- Li3TaO4 in Pmn21: an optimally tuned hybrid (PBE-based) tuned SR EXX fraction 29.6 %, WF spread Ω for the orbital used to tune the hybrid 1.00 Å²
- wurtzite MgTe in P63mc: an optimally tuned hybrid (PBE-based) tuned SR EXX fraction 43.1 %, WF spread Ω for the orbital used to tune the hybrid 2.88 Å²
- KAu3S2 in P-3m1: an optimally tuned hybrid (PBE-based) tuned SR EXX fraction 32.1 %, WF spread Ω for the orbital used to tune the hybrid 1.40 Å²
- AlWO4 in C2/m: an optimally tuned hybrid (PBE-based) tuned SR EXX fraction 25.1 %, WF spread Ω for the orbital used to tune the hybrid 4.41 Å²
- ordered Cs0.5K0.5H in R-3m: an optimally tuned hybrid (PBE-based) tuned SR EXX fraction 42.7 %, WF spread Ω for the orbital used to tune the hybrid 2.00 Å²
- Li2Ba2TeO6 in R-3m: an optimally tuned hybrid (PBE-based) tuned SR EXX fraction 26.4 %, WF spread Ω for the orbital used to tune the hybrid 1.60 Å²
- stephanite (Ag5SbS4): an optimally tuned hybrid (PBE-based) tuned SR EXX fraction 22.6 %, WF spread Ω for the orbital used to tune the hybrid 2.45 Å²
- Sb2SeS2 in P2_1: an optimally tuned hybrid (PBE-based) tuned SR EXX fraction 25.0 %, WF spread Ω for the orbital used to tune the hybrid 2.86 Å²